[revPBE] Ga3AlN4 (Cm), Cm order with 29% unlike pairs (remark: doubtful: it includes the strain energy of another functional's geometry): relative energy vs. the Cm ordering with 33% heteroatomic pairs = -0.952 meV/atom